Calculated properties

With DFT-LDA, we obtain for scandium hafnium oxide (Sc<sub>2</sub>Hf<sub>2</sub>O<sub>7</sub>) in Fd-3m, No. 227 (remark: doubtful: it includes the strain energy of another functional's geometry) a formation energy from the elements of -3.66 eV/atom.
With DFT (PBEsol), we obtain for PtCo4Ni3 in Pmm2 (-1% biaxial strain in the (010) plane) an average volume per atom of 11.0 A^3/atom.
With PET-MAD-S 1.6 (machine-learned potential), we obtain for ordered Mg<sub>0.5</sub>Cd<sub>0.25</sub>Zn<sub>0.25</sub>S in Cm, No. 8 an average volume per atom of 22.5 A^3/atom.
Calculations on RuIr3Co4 in C2/m (spins parallel) with AM05 yield a largest single-site spin moment (m<sub>max</sub>) of 1.218 μ_B.
Calculations on ordered Sn<sub>0.8</sub>Ge<sub>0.2</sub>Se in I4, No. 79 with HSE06 hybrid DFT yield a theoretical E<sub>g</sub> of 0.65 eV.
With r2SCAN meta-GGA, we obtain for ordered Hf<sub>0.5</sub>Ti<sub>0.5</sub>TaO<sub>4</sub> in P2/m, No. 10 (at 2.5 GPa) an average volume per atom of 11.7 A^3/atom.
Calculations on platinum zinc phosphide (Pt<sub>5</sub>ZnP) in P4/mmm, No. 123 (at 10 GPa) with r2SCAN meta-GGA yield a relative change in volume ΔV/V<sub>0</sub> of -3.791 %.
With PET-MAD-S 1.6 (machine-learned potential), we obtain for ordered Ga<sub>0.25</sub>Al<sub>0.75</sub>P<sub>0.5</sub>Sb<sub>0.5</sub> in Amm2, No. 38 a formation energy from the elements of -0.39 eV/atom.
With SevenNet-l3i5+D3(BJ) (machine-learned potential), we obtain for orthorhombic ZnGeN<sub>2</sub> (uniaxial strain ε = +1.5% along [100]) an energy difference ΔE with respect to the unstrained lattice of 1.875 meV atom⁻¹ and a uniaxial stress σ (positive in tension) of 3.507 GPa.
With DFT (PBEsol), we obtain for the Mn-Co-Ga compound MnCo<sub>2</sub>Ga<sub>3</sub> in P4/mmm, No. 123 (keeping the MnCo<sub>2</sub>Al<sub>3</sub> lattice) a mean density of states in a window of roughly ±0.2 eV centred on E<sub>F</sub> of 0.555 states/eV per atom, a spin polarization near E<sub>F</sub> of -4.80 % and a largest single-site spin moment (m<sub>max</sub>) of 2.133 μ_B.
Calculations on LuAgMo2O8 in P-3m1 (at 20 GPa) with r2SCAN meta-GGA yield an electron effective mass of 1.37 mₑ.
Calculations on Sc4SnTe3 in Pm-3m (on the lattice of Sc4GeTe3) with r2SCAN meta-GGA yield a bulk elastic modulus of 82 GPa.
With HSE12s, we obtain for the Sc-Pt-Ni-Cu compound ScPtNiCu in Pmmm, No. 47 a theoretical E<sub>g</sub> of 0.00 eV.
With HSE06+D3, we obtain for monoclinic ferrocene (C<sub>10</sub>H<sub>10</sub>Fe) (at 4 GPa) a cell length a of 5.329 angstrom, a cell length b of 7.662 angstrom, a lattice constant c of 9.278 angstrom, a calculated density of 1.954 g/cm^3, a ⟨d<sub>NN</sub>⟩ of 1.120 angstrom and a minimum distance from Fe to its nearest neighbors of 2.025 angstrom.
With DFT (PBEsol), we obtain for RbYO2 in P63/mmc (at 10 GPa) an average volume per atom of 15.2 A^3/atom.
With WC, we obtain for AgBGeS<sub>4</sub> in I-4, No. 82 an average volume per atom of 19.8 A^3/atom.
Calculations on the Hf-Mn-Cu compound Hf<sub>4</sub>MnCu in P4/mmm, No. 123 (uniaxial strain ε = -0.5% along [100]) with PBEsol+DMFT yield a highest long-lived on-site d-electron moment in the paramagnetic (PM) phase of 0.845 μ_B, a max. d-shell μ<sub>inst</sub> of 1.977 μ_B and a quasiparticle mass enhancement of 1.393.
Calculations on layered perovskite Sr<sub>2</sub>MoO<sub>4</sub> (shear strain of +1.2% between the [110] and [001] directions) with v2-sregTM yield a mean density of states in a window of roughly ±0.2 eV centred on E<sub>F</sub> of 0.361 states/eV per atom.
With PET-OMat-S (machine-learned potential), we obtain for C<sub>2</sub>H<sub>6</sub>Mg in P2<sub>1</sub>/c, No. 14 (remark: doubtful: it includes the strain energy of another functional's geometry) a formation energy from the elements of -0.13 eV/atom.
With DFT (PBEsol), we obtain for magnesium cobalt aluminum oxide (MgCoAl<sub>4</sub>O<sub>8</sub>) in F-43m, No. 216 a bulk elastic modulus of 197 GPa.
With OFR2, we obtain for niobium carbide (Nb<sub>3</sub>C<sub>2</sub>) in P4/mbm, No. 127 a mean density of states in a window of roughly ±0.2 eV centred on E<sub>F</sub> of 0.444 states/eV per atom.
Calculations on the Mn-Fe compound MnFe<sub>3</sub> in P-6m2, No. 187 with PET-OMat-S (machine-learned potential) yield an E − E(P2/m) of -12.43 meV atom⁻¹.
Calculations on C<sub>3</sub>BrN in P2<sub>1</sub>/m, No. 11 (at 3 GPa) with rev-vdW-DF2 (remark: doubtful) yield a directional harmonic mean hole mass ⟨1/m<sub>h</sub>*⟩⁻¹ of 1.058 mₑ.
With PET-OMat-S (machine-learned potential), we obtain for the Ag-Ga compound Ag<sub>7</sub>Ga<sub>2</sub> in P-3m1, No. 164 a bulk elastic modulus of 80 GPa.
Calculations on C22H18O2 in P-1 (at 2 GPa) with DD-r2SCANH yield a theoretical E<sub>g</sub> of 4.23 eV.
Calculations on the Hf-Fe-Pd compound HfFe<sub>2</sub>Pd<sub>9</sub> in P4/mmm, No. 123 with PET-OMat-S (machine-learned potential) yield a Hill-averaged shear modulus G<sub>H</sub> of 71.78 GPa, an aggregate Young's modulus Y (VRH) of 188.0 GPa, a c<sub>11</sub> of 228.5 GPa, a c<sub>12</sub> of 136.3 GPa, a c<sub>13</sub> of 134.1 GPa and a c<sub>33</sub> of 218.0 GPa.
Calculations on calcium copper oxide (Ca<sub>3</sub>Cu<sub>2</sub>O<sub>5</sub>) in Immm, No. 71 (biaxial ε<sub>∥</sub> = -0.5%, (010) plane) with DFT (PBEsol) yield an average volume per atom of 11.9 A^3/atom.
Calculations on Ag7Cu in Fm-3m with r2SCAN meta-GGA yield a mean density of states in a window of roughly ±0.2 eV centred on E<sub>F</sub> of 0.277 states/eV per atom.
With HSE06 hybrid DFT, we obtain for ordered Ge<sub>0.25</sub>Sn<sub>0.75</sub> in Pmmn, No. 59 a theoretical E<sub>g</sub> of 0.00 eV.
Calculations on C18H10Cl2O2S2 in P-1 (-0.75% uniaxial strain along [100]) with r2SCAN+D3(BJ) yield an energy difference ΔE with respect to the unstrained lattice of 0.065 meV atom⁻¹ and a uniaxial stress σ (positive in tension) of -0.116 GPa.
Calculations on ZrSnS<sub>2</sub>Se<sub>2</sub> in P3m1, No. 156 (biaxial ε<sub>∥</sub> = -1.2%, (0001) plane) with HSE06@PBE yield a theoretical direct gap E<sub>g</sub>,dir of 2.067 eV.
With DFT (PBEsol), we obtain for the Pd-Au-Sn compound PdAu<sub>6</sub>Sn in I4/mmm, No. 139 (remark: without LO-TO splitting) a highest Γ-point phonon frequency of 151 cm^-1.